DFT results

| compound | symmetry | functional | harmonic mean of the directional hole effective masses [m₀] | polycrystalline shear modulus in the Voigt-Reuss-Hill approximation [GPa] | Young's modulus (Voigt–Reuss–Hill average) [GPa] | largest normal-mode wavenumber at the simulation cell's Brillouin-zone center [cm^-1] | largest atomic spin magnetic moment [μ_B] | E_mix (ref. Ga2O3 and Gd2O3, both R-3c) [meV atom⁻¹] |
|---|---|---|---|---|---|---|---|---|
| Ga3 Gd1 O6 | R3 | hybrid DFT (HSE06) | 2.729 | 73.64 | 194.9 | 699.2 | 6.911 | 52.72 |